(2×2)-O/Ru(0001) (0.25 ML, hcp hollow), surface Ru atom (bonded to O and 9 Ru, and to Zn of the adsorbate; 1.1 Å below the adsorbate-free surface's top heavy atom; one of 2 alike) beside reacted ZnEt2 (split into C2H5Zn (on Ru) and C2H5 (on Ru)), coverage 0.57 per nm² by r2SCAN on r2SCAN+rVV10 geometries (remark: other products may be lower) → Bader charge on Ru in the ground state 0.13 e, Bader charge on Ru in the core-hole state, including the charge of the hole -0.17 e, range of initial-state Ru 3d5/2 core-level shifts among like atoms (max − min) 0.06 eV